Computed values

amorphous GeSe, reaction Ge-Ge + HCl → Ge-Cl + H-Ge of one molecule with one Ge-Ge bond, at one 2.5 Å bond picked as typical, with the attacked Ge bonded to 3 Se and 1 Ge, and the leaving Ge to 4 Ge at angles of 82°, 107° and 112° to the bond
functional: transition-state theory on r2SCAN+rVV10
remark: not checked against measurements; a learned potential made the glass; other bonds change too; no tunnelling or back reaction
log10 of the prefactor in s⁻¹ (including the zero-point term, 25 °C): 14.5
log10 of the rate constant in s⁻¹ (once the molecule is beside the bond, 400 °C): 5.8
log10 of the rate per bond in s⁻¹ (in equilibrium with the gas at 1 bar, 400 °C): -6.1
log10 of the prefactor in s⁻¹ (including the zero-point term, 400 °C): 13.9
log10 of the rate constant in s⁻¹ (once the molecule is beside the bond, 900 °C): 9.1
log10 of the rate per bond in s⁻¹ (in equilibrium with the gas at 1 bar, 900 °C): -0.8

amorphous SiO_x (x = 1.75) in a supercell of composition Si40O70, reaction Si-Si + HCl → Si-Cl + H-Si of one molecule with one Si-Si bond, bond length 2.3 Å (site chosen for a low product energy), attacked Si bonded to 3 O and 1 Si, leaving Si bonded to 3 O and 1 Si, angles to the bond 110°, 110° and 111°
functional: transition-state theory on r2SCAN+rVV10
remark: not checked against measurements; the glass is a bond-switching model; other bonds change too; the highest of 2 saddles; no tunnelling or back reaction
log10 of the prefactor in s⁻¹ (including the zero-point term, 900 °C): 11.7